{"compound": "reaction 1/2 [RhCl(CO)2]2(g) + HCHO(g) → Rh(s) + 3 CO(g) + 1/2 H2(g) + HCl(g)", "method": "ωB97M-V with measured sublimation enthalpies", "remark": "this method missed its lab check", "ΔHr at 298 K [eV]": 0.55}
{"compound": "Ag2 cluster adsorbed on graphene", "system": "adsorption only, no surface reaction", "method": "rev-vdW-DF2", "remark": "the same calculation in r2SCAN+rVV10 missed its lab check", "energy of the heaped or upright form less the flat-lying form [eV]": -0.09}
{"compound": "one Sr atom on free-standing pristine hexagonal bilayer SiO2", "method": "HSE06+rVV10 on r2SCAN+rVV10 geometries", "remark": "not checked against measurements", "trans-sheet penetration energy barrier measured from the as-landed position [eV]": 1.76}
{"compound": "HfSi(210) surface reaction SiH2Cl2* → SiHCl2* + H* (Si-terminated slab, cell edges b < c < a)", "method": "rev-vdW-DF2", "remark": "not checked against measurements", "ΔE of reaction with adsorbates at infinite separation [eV]": -0.18}
{"compound": "O vacancy with added Cl near the interface of orthorhombic Hf0.5Zr0.5O2(100) on amorphous SiO2", "system": "orthorhombic Hf0.5Zr0.5O2 side, distance to interface 1 = 0.3 Å", "method": "HSE06 hybrid DFT", "remark": "one site in one model; this method missed its lab check", "isotropic Zr-91 hyperfine coupling constant of the atom with the largest spin density, charge state 0 [MHz]": 115.9}
{"compound": "anatase TiO2 co-doped with 2 Sc and 2 Ta on Ti sites per 8 formula units", "system": "space group P-1, lowest-energy configuration sampled, fully relaxed at zero pressure, a ≤ b in the parent anatase frame", "method": "PBEsol on r2SCAN+rVV10 geometries", "remark": "not checked against measurements", "average BEC of Ta along a [e]": 6.04, "site-averaged b-axis Born effective charge of tantalum [e]": 6.17, "average Born effective charge of Ta along the c axis [e]": 6.64, "average BEC of O along a [e]": -2.91, "site-averaged b-axis Born effective charge of oxygen [e]": -2.95, "average Born effective charge of O along the c axis [e]": -2.63}
{"compound": "H3PO4 attack on an In(OH)2(H2O)-OIn(OH)2(H2O) cluster representing In2O3 with In–O bond rupture in aqueous medium", "system": "1 M etchant, 3 more waters treated explicitly, bond from the metal to the incoming group forms first", "method": "r2SCAN-D4/SMD//B3LYP-D4", "remark": "this method missed its lab check; the change with temperature is unreliable; the metal has fewer neighbors than in many solids, so may react far more easily than its film; the metal may hold too few waters; ωB97M-V's barriers on metals are below measured ones; forms with a further bridge, which can be much lower, were left out", "lg(k/s⁻¹) per bond from Eyring theory at 80 °C and c(etchant) = 1 mol/L": 8.1, "lg(k/s⁻¹) per bond from Eyring theory at 160 °C and c(etchant) = 1 mol/L": 9.0}
{"compound": "a free-standing (100) film of 6 cation layers cut from cubic (fluorite, Fm-3m) CeO2", "system": "with 4 H2O taken up on each face per 29 Å² cell", "method": "r2SCAN+rVV10", "remark": "not checked against measurements; some molecules are loosely bound and turn easily; sensitive to the arrangement of H; the k-mesh can miss a band edge", "two-surface average ionization energy (IE) [eV]": 7.33, "electron affinity averaged over both surfaces [eV]": 5.10, "theoretical bandgap energy (counting any surface states) [eV]": 2.2}
{"compound": "anatase cell of 8 TiO2 units in which zinc replaces 1 of the titanium atoms and fluorine replaces 2 of the oxygen atoms", "system": "lowest-energy arrangement identified, zero stress, space group P-42m, ideal anatase setting with a ≤ b, monodomain, clamped (constant-strain) response at 0 K", "method": "DFT-LDA", "remark": "the same calculation in r2SCAN+rVV10 missed its lab check", "average static dielectric constant": 40.1, "static k-value in the a direction": 48.1, "static permittivity εb": 48.1, "total (ionic + electronic) dielectric constant in the c direction": 23.9}
{"compound": "gas-phase reaction GeF3(OH) → GeF2(OH) + F", "method": "a collision-limit estimate on ωB97M(2)//PBE0-D3(BJ)", "remark": "not checked against measurements", "maximum possible log10 k∞ at 200 °C, k∞ in s⁻¹": -40.0, "maximum possible log10 k∞ at 300 °C, k∞ in s⁻¹": -29.9, "maximum possible log10 k∞ at 400 °C, k∞ in s⁻¹": -22.8}
{"compound": "amorphous In-Ga oxide (In:Ga = 1:5)", "system": "Ga atom (bonded to 4 O; 3.94 Å from the defect) at interstitial H (charge -1; as H on metal; nearest metals Ga at 1.6 Å, In at 2.5 Å, Ga at 3.0 Å, Ga at 3.2 Å and Ga at 3.5 Å)", "method": "LAK on r2SCAN geometries", "remark": "such values missed their lab check; a learned potential made the glass; usually not the lowest form at this charge; the sign means little, as η is near 1", "C_Q (e²qQ/h) of ⁷¹Ga [MHz]": 14.5}
{"compound": "wurtzite Al0.83Sc0.17N with Ga on 50% of the cation sites", "system": "stress-free, one quasi-random Ga24Al16Sc8N48 cell", "method": "r2SCAN+rVV10", "average Z*_Born(Ga) for directions perpendicular to c [e]": 2.64, "average cc component of the Born effective charge tensor of Ga [e]": 2.75, "average Z*_Born(Al) for directions perpendicular to c [e]": 2.61, "average cc component of the Born effective charge tensor of Al [e]": 2.74, "average Z*_Born(Sc) for directions perpendicular to c [e]": 3.02, "average cc component of the Born effective charge tensor of Sc [e]": 3.24}
{"compound": "reaction Ru(CH2CHCHCH2)(PhEt)* → Ru(cyclo[C(CHCH3)CHCHCHCHCH])(CH2CHCHCH2)* + H* on Ru(0001) precovered with 3.8 NH per nm²", "system": "1.59 nm² cell, PhEt: ethylbenzene", "method": "harmonic transition-state theory on r2SCAN+rVV10//rev-vdW-DF2", "remark": "the same calculation in rev-vdW-DF2 missed its lab check on clean surfaces' barriers; may be too fast, as any rise to the separated fragments isn't counted", "log10 of the forward rate constant in s⁻¹ at 200 °C": 13.0, "log10 of the forward rate constant in s⁻¹ at 300 °C": 13.1, "log10 of the forward rate constant in s⁻¹ at 400 °C": 13.1, "log10(sr) at 300 °C, with sr the reactive sticking coefficient without blocking by the layer": 0.0}
{"compound": "alpha-quartz SiO2", "system": "substitutional vanadium impurity at the silicon site, in the q = +1 charge state", "method": "r2SCAN meta-GGA", "remark": "such values missed their lab check; the frozen core may make Si's shifts 10 to 20% too large", "initial-state Si 2p core-level shift (CLS) in binding energy vs. pristine bulk, mean over 4 atoms 3.2 Å from the defect centre [eV]": 1.11}
{"compound": "amorphous-phase InGaZnO4", "system": "O atom (bonded to 2 In and 1 Zn; 3.24 Å from the defect) at an O vacancy holding one H (charge -1; as H on metal; the missing O was bonded to 2 In and 1 Ga; nearest metals In at 1.9 Å, In at 2.5 Å, Ga at 3.1 Å, Ga at 3.7 Å and Ga at 3.8 Å)", "method": "HSE06 on r2SCAN geometries", "remark": "such values missed their lab check; a learned potential made the glass; it may ionize in a larger cell; metals trap two of the electrons, and in HSE06 such forms are almost never as stable as charge +1", "nuclear quadrupole coupling constant C_Q of ¹⁷O [MHz]": 5.01}
{"compound": "Si(111), with one H on each top Si atom", "system": "reaction Si-H* + AlCl3 → Si-AlCl2* + HCl (ligand exchange on a hydrogen-ended surface), 1.15 nm² cell", "method": "r2SCAN+rVV10", "remark": "not checked against measurements", "transition-state energy above the adsorbed reactants [eV]": 1.54, "E(TS) − E(separated reactants) [eV]": 0.90, "reverse barrier from the adsorbed products [eV]": 0.43, "overall barrier for reaction and desorption, taken as the largest uphill energy difference from any earlier to any later state [eV]": 1.63}